With harmonic transition-state theory on rev-vdW-DF2, we obtain for the reaction NiCp(NO)* → Ni(Cp)* + NO* on Ni/Si-terminated NiSi(111) precovered with 1.9 (Cp) per nm² (surface cell area 1.54 nm²) (remark: this method missed its lab check on clean surfaces' barriers; may be too fast, as any rise to the separated fragments isn't counted) a log10(kf/s⁻¹) at 200 °C of 7.8, a log10(kf/s⁻¹) at 300 °C of 8.6, a log10(kf/s⁻¹) at 400 °C of 9.2 and a common logarithm of the reaction probability per surface collision from the gas phase at 300 °C, layer blocking not included of 0.0.
With r2SCAN+rVV10, we obtain for EtNH2 adsorbed on bare monoclinic HfO2(-111) (coverage 0.76 × 10¹⁴ cm⁻², molecular state) a ΔE_ads (negative means binding) of -1.69 eV.
With ωB97M-V/SMD//B3LYP-D4, we obtain for the aqueous cleavage of the In-O bond of In(OH)2(H2O)-OSn(OH)3 (a cluster model of an oxide of In, Ga, Zn or Sn, such as IGZO or ITO) by oxalic acid (3 further explicit waters, etchant at 1 mol/L, a path on which the metal first binds the new group) (remark: this method missed its lab check; no saddle was found, so a constrained structure stands in for it; includes the metal's uptake of water; the metal may hold too few waters; forms with a further bridge, which can be much lower, were left out) a Gibbs energy of the In–O bond-forming transition state (TS2) at 25 °C measured from the reactants at infinite separation of -92.6 kJ/mol.
Calculations on interstitial Mn in As2Se3 (C2/m) with HSE yield a nearest-neighbour distance dNN of Mn (neighbour: Se), charge +2 of 2.66 angstrom and a nearest-neighbour distance dNN of Mn (neighbour: Se), charge -1 of 2.47 angstrom.
Calculations on the aqueous oxidation of the Si-H bond of Si(GeH3)3-H (a cluster model of SiGe) by H2O2 with HCl (3 further explicit waters, etchant at 1 mol/L, its parts already together, one-step oxidation) with LC-ωPBE-D3(BJ)/SMD//B3LYP-D4 (remark: this method missed its lab check) yield a Gibbs free energy barrier at 25 °C (largest rise from the reactants or any preceding minimum) of 158.0 kJ/mol and a log10 of the reaction rate per bond in 1/s from the Eyring equation at 25 °C with the preassociated etchant complex at 1 M of -14.9.
With r2SCAN ΔSCF, we obtain for a Zn atom (with a share of the trapped electrons; neighbours O at 1.96 and 2.00 Å; H at 2.09 Å; nearest metal Zn at 2.46 Å; 1.55 Å from the defect) at an O vacancy holding one H (charge -1; as H on metal; the missing O was bonded to 4 Zn; nearest metals Zn at 1.6 Å, Zn at 1.8 Å, Zn at 2.1 Å, Zn at 2.3 Å and Zn at 3.1 Å) in amorphous gallium zinc oxide with an atomic Ga:Zn ratio of 1:5 (remark: not checked against measurements; a learned potential made the glass; it may ionize in a larger cell; metals trap two of the electrons, and in HSE06 such forms are almost never as stable as charge +1; without the cell's charged background, about 0.2 eV higher per unit of positive charge) a Zn 2p binding energy relative to the average for zinc in the defect-free film of 0.04 eV.
Calculations on Cl diffusion in Ir (bulk) with r²SCAN (remark: this method missed its lab check) yield an Em(Cl_Ir–V_Ir) of 3.19 eV.
Calculations on the reaction CF3C(O)CC(CF3)O* → CF2C(O)CC(CF3)O* + F* on Al/Cu-terminated η2-CuAl(001) (axes b < c < a) with optB88-vdW//rev-vdW-DF2 (remark: not checked against measurements) yield a reaction energy at infinite separation of the adsorbed species of -2.02 eV.
Calculations on the etch step *In + *OH + HF(g) + HF(g) → *In-F + HF(g) + H2O(g) (HF turning OH into H2O, with a second HF as the proton's relay) on hydroxylated C-type (bixbyite) In₂O₃(111) with 3.4 bridging OH per square nanometre (1.78 nm² surface cell) with r2SCAN+rVV10 (remark: the saddle covers only a later part of the step; the saddle may be that of another motion) yield an outward dipole moment of the cell at the TS relative to the unreacted surface of -0.19 e Å.
With rev-vdW-DF2, we obtain for the Ru(101̄1) slab with a single F-for-Ru substitution at 2.3 Å depth a signed vertical distance of F above the clean slab's top atoms of -2.98 angstrom, a F displacement from the ideal lattice site of 0.71 angstrom, a nearest-neighbor F–Ru distance of 2.27 angstrom, a Bader charge on F of -0.68 e and a maximum displacement of the host atoms of 0.08 angstrom.
With transition-state theory on RPBE with r2SCAN+rVV10's prefactor, we obtain for Au adatom at a close-packed Ag(100) step (remark: the same calculation in r2SCAN+rVV10 missed its lab check on barriers) a step-down hop rate per path at 25 °C of 24000 s⁻¹, a step-down hop rate per path at 100 °C of 940000 s⁻¹, a step-down hop rate per path at 250 °C of 6.1e+07 s⁻¹ and a step-down hop rate per path at 400 °C of 6.1e+08 s⁻¹.
With BEEF-vdW on rescaled rev-vdW-DF2 geometries, we obtain for subsurface oxygen occupying an interstitial position in W(110) (least strongly bound atom of the O adlayer (5.3 nm⁻², 3 per cell), lowest-energy site at a depth of 2.15 to 4.3 Å, other adatoms remaining on the surface) (remark: the same calculation in rev-vdW-DF2 missed its lab check on pure metals; not fully relaxed) an energy relative to the adsorbed state O* of 4.83 eV.